r²SCAN+rVV10 predicts that F-substituted GaN(0001) (5.7 N per nm² → 3 F each, F/Ga_top = 3/4) (A = 1.05 nm² per surface cell) (remark: a rebuilt layer, which a real surface needn't reach; the polar slab has an unscreened field) has a mean Bader charge (added F bonded to 2 Ga, with at least one of those over 0.6 Å above it) of -0.76 e and a mean F-Ga bond length (added F bonded to 2 Ga, with at least one of those over 0.6 Å above it) of 1.926 Å. r²SCAN+rVV10 predicts that rearranged bare monoclinic ZrO2(001) after adsorption of 11.2 HCl/nm² (A = 1.07 nm² per surface cell) (remark: a rebuilt layer, which a real surface needn't reach) has a mean Bader charge (added Cl bonded to 1 Zr) of -0.65 e and a mean Cl-Zr bond length (added Cl bonded to 1 Zr) of 2.466 Å.